Computed values

HISS run on an O vacancy with added H near the interface of amorphous Al2O3 on amorphous In3GaZn2O8, 5.2 Å into the amorphous Al2O3 from interface 1 (remark: one site in one model; the defect moves or rebonds away from this site; a lower state of another sort isn't counted; a lower structure may be missing; the passivant doesn't stay bonded at the defect; includes a wider rearrangement of the stack; not checked against measurements) finished: energy change on passivation, atoms exchanged with H2 molecules, Fermi level at midgap of amorphous In3GaZn2O8 (negative if exothermic) = -2.17 eV
HISS run on near-interface B–H complex (B on the Si site) in HfO2/Si(001), depth 0.0 Å into a-HfO2 above interface 1, the upper Si(001) face (remark: one site in one model; includes a wider rearrangement of the stack; the passivant doesn't stay bonded at the defect; not checked against measurements) finished: passivation energy relative to H2 molecules (negative if exothermic) with the Fermi level at Si midgap = -0.74 eV
hybrid DFT (HSE06) run on a C vacancy with added 2 H near the interface of SiO2 on the polar faces of 4H-SiC, 3.8 Å into the 4H-SiC from interface 1, the Si face, (0001), of 4H-SiC against SiO2 (remark: one site in one model; not checked against measurements) finished: passivation reaction energy referenced to H2 molecules, with the Fermi level at midgap of 4H-SiC (negative = exothermic) = -0.37 eV
HISS run on Si dangling bond (backed by two Si and one O) with added H near the interface of Al-doped HfO2/SiO2 on Si(001), depth 0.5 Å in the Si, lower (001) face against SiO2, interface 4 (remark: one site in one model; a lower structure may be missing; the same calculation in HSE06 missed its lab check) finished: passivation energy relative to H2 molecules (negative if exothermic) with the Fermi level at Si midgap = -1.45 eV